Simulation summary

formula, system, method, remark, result
Al2O3/As-terminated In0.5Ga0.5As(001), "regular As-As bond with added 2 H (charge +2; 1.1 Å into the In0.5Ga0.5As from the interface; nearest its centre are H at 1.2 Å, As at 1.9 Å and H at 1.9 Å) in a stack", PBEsol on HSE06 geometries, atoms' shifts narrowly missed their lab check; one small model of the interface; the alloy is an ordered stand-in; atoms move off their sites, "initial-state Al 2p binding energy shift due to the defect, for a single atom 3.6 Å from the defect centre 0.35 eV; initial-state As 3d binding energy shift due to the defect, for a single atom 3.7 Å from the defect centre 0.52 eV; initial-state O 1s binding energy shift due to the defect, for a single atom 3.8 Å from the defect centre 0.56 eV; initial-state As 3d binding energy shift due to the defect, for a single atom 3.8 Å from the defect centre 0.54 eV; initial-state In 3d binding energy shift due to the defect, for a single atom 3.9 Å from the defect centre 0.37 eV; initial-state Ga 2p binding energy shift due to the defect, for a single atom 4.2 Å from the defect centre 0.34 eV"
amorphous InZnO_x (In/Zn = 2/1), "O atom (bonded to 2 In and 2 Zn at 1.89 to 2.48 Å), defect-free, quenched sample 3", r2SCAN with semicore states, such values missed their lab check; a learned potential made the glass, ¹⁷O quadrupole coupling constant (C_Q) 1.77 MHz
amorphous InGaZnO_x (In/Ga/Zn molar ratio 2/3/1), "O atom (bonded to 1 In and 2 Ga; 2.95 Å from the defect) at interstitial H (charge -1; as a hydroxyl; nearest metals Ga at 2.3 Å, In at 2.8 Å, In at 2.8 Å, In at 2.9 Å and Ga at 2.9 Å)", r²SCAN, "not checked against measurements; a learned potential made the glass; metals trap two of the electrons, and in HSE06 such forms are almost never as stable as charge +1; includes a lasting rearrangement of the glass; without the cell's charged background, about 0.2 eV higher per unit of positive charge; with the core hole its sign may differ", "O 1s binding energy shift in the initial-state approximation, relative to the O mean in the pristine film 0.39 eV; O 1s binding energy shift without final-state effects, relative to the same atom in the absence of the defect 0.12 eV"
AlN, "sulfur-on-nitrogen substitution next to a sulfur-on-nitrogen substitution, charge -1, spin 1/2, about Cs symmetry, nucleus: Al with 3 N at 1.89 to 1.90 Å and 1 S at 2.25 Å, with the most spin", HSE, -, ²⁷Al quadrupolar coupling constant 2.30 MHz; asymmetry parameter of the electric-field-gradient (EFG) tensor 0.15; atomic spin population (Voronoi partitioning) 0.299 electrons; local s-channel spin population (PAW-sphere projection) 0.032 electrons; net p-electron spin within the atom's projector augmented-wave sphere 0.070 electrons; Nd↑ − Nd↓ in the atom's PAW sphere 0.024 electrons